formula	symmetry	functional	result
Pd8Ga2Al	Immm	r²SCAN	ε″ (interband, 0.5 eV) 79; ε″ (interband, 0.75 eV) 51; ε″ (interband, 1 eV) 32; ε″ (interband, 1.25 eV) 27; ε″ (interband, 1.5 eV) 25; ε″ (interband, 2 eV) 21
Ba2Pd2GaAl	Ibam	r²SCAN+rVV10	ε″ (interband, 0.5 eV) 58; ε″ (interband, 0.75 eV) 34; ε″ (interband, 1 eV) 23; ε″ (interband, 1.25 eV) 19; ε″ (interband, 1.5 eV) 19; ε″ (interband, 2 eV) 14
Sr3Au11	Immm	r²SCAN	ε″ (interband, 3 eV) 7.5; ε″ (interband, 5 eV) 4.7
Mg6Ir11B6	Pmmm	r²SCAN	ε″ (interband, 0.5 eV) 30; ε″ (interband, 0.75 eV) 30; ε″ (interband, 1 eV) 21; ε″ (interband, 1.25 eV) 18; ε″ (interband, 1.5 eV) 19; ε″ (interband, 2 eV) 17
La2MoC2	P42/mnm	r²SCAN	ε″ (interband, 3 eV) 13; ε″ (interband, 5 eV) 9.4
TiTa4Mo	C2/m	r²SCAN	ε″ (interband, 3 eV) 18; ε″ (interband, 5 eV) 16
Pd7SnTe2	I4/mmm	r²SCAN	ε″ (interband, 0.5 eV) 95; ε″ (interband, 0.75 eV) 52; ε″ (interband, 1 eV) 36; ε″ (interband, 1.25 eV) 28; ε″ (interband, 1.5 eV) 19; ε″ (interband, 2 eV) 11
Mo2CoPt	Pmmm	r²SCAN	ε″ (interband, 0.5 eV) 111; ε″ (interband, 0.75 eV) 70; ε″ (interband, 1 eV) 57; ε″ (interband, 1.25 eV) 58; ε″ (interband, 1.5 eV) 50; ε″ (interband, 2 eV) 37
Mg5Au2	Ibam	r²SCAN	ε″ (interband, 0.5 eV) 65; ε″ (interband, 0.75 eV) 37; ε″ (interband, 1 eV) 24; ε″ (interband, 1.25 eV) 21; ε″ (interband, 1.5 eV) 19; ε″ (interband, 2 eV) 18
Ca3ZrNb2N6	C2/m	r²SCAN	ε″ (interband, 3 eV) 8.6; ε″ (interband, 5 eV) 3.0
Zr12TiIn3	P4/mmm	r²SCAN	ε″ (interband, 0.5 eV) 85; ε″ (interband, 0.75 eV) 68; ε″ (interband, 1 eV) 50; ε″ (interband, 1.25 eV) 42; ε″ (interband, 1.5 eV) 30; ε″ (interband, 2 eV) 22
La2Ag2Ga3	C2/m	r²SCAN	ε″ (interband, 0.5 eV) 62; ε″ (interband, 0.75 eV) 44; ε″ (interband, 1 eV) 40; ε″ (interband, 1.25 eV) 33; ε″ (interband, 1.5 eV) 24; ε″ (interband, 2 eV) 22
Sc3Ru2Ag	P4/mmm	r²SCAN	ε″ (interband, 0.5 eV) 92; ε″ (interband, 0.75 eV) 39; ε″ (interband, 1 eV) 21; ε″ (interband, 1.25 eV) 21; ε″ (interband, 1.5 eV) 16; ε″ (interband, 2 eV) 12
V3PtBe8	P3m1	r²SCAN	ε″ (interband, 3 eV) 20; ε″ (interband, 5 eV) 7.4
PdCuAg2	Pmma	r²SCAN	ε″ (interband, 0.5 eV) 21; ε″ (interband, 0.75 eV) 11; ε″ (interband, 1 eV) 20; ε″ (interband, 1.25 eV) 22; ε″ (interband, 1.5 eV) 15; ε″ (interband, 2 eV) 13
Ga3Sn	Fm-3m	r²SCAN	ε″ (interband, 0.5 eV) 111; ε″ (interband, 0.75 eV) 32; ε″ (interband, 1 eV) 38; ε″ (interband, 1.25 eV) 63; ε″ (interband, 1.5 eV) 48; ε″ (interband, 2 eV) 18
ErRhGa	Pnma	r²SCAN	ε″ (interband, 0.5 eV) 55; ε″ (interband, 0.75 eV) 44; ε″ (interband, 1 eV) 44; ε″ (interband, 1.25 eV) 30; ε″ (interband, 1.5 eV) 26; ε″ (interband, 2 eV) 16
MgAg2Sb	P4/mmm	r²SCAN	ε″ (interband, 3 eV) 13; ε″ (interband, 5 eV) 5.2
Sr2Ag9Zn6	P6/mmm	r²SCAN	ε″ (interband, 0.5 eV) 69; ε″ (interband, 0.75 eV) 50; ε″ (interband, 1 eV) 33; ε″ (interband, 1.25 eV) 18; ε″ (interband, 1.5 eV) 12; ε″ (interband, 2 eV) 9.2
Rh6Ir2Zn	C2/m	r²SCAN	ε″ (interband, 3 eV) 17; ε″ (interband, 5 eV) 5.0
Y3CuS2	Immm	r²SCAN	ε″ (interband, 0.5 eV) 39; ε″ (interband, 0.75 eV) 20; ε″ (interband, 1 eV) 14; ε″ (interband, 1.25 eV) 11; ε″ (interband, 1.5 eV) 11; ε″ (interband, 2 eV) 9.7
Fe3Ni	I4/mmm	r²SCAN	ε″ (interband, 0.5 eV) 36; ε″ (interband, 0.75 eV) 28; ε″ (interband, 1 eV) 24; ε″ (interband, 1.25 eV) 21; ε″ (interband, 1.5 eV) 20; ε″ (interband, 2 eV) 22
Nb2CoB2	P4/mbm	r²SCAN	ε″ (interband, 3 eV) 18; ε″ (interband, 5 eV) 11
Mo2NiP3	C2/m	r²SCAN	ε″ (interband, 3 eV) 15; ε″ (interband, 5 eV) 13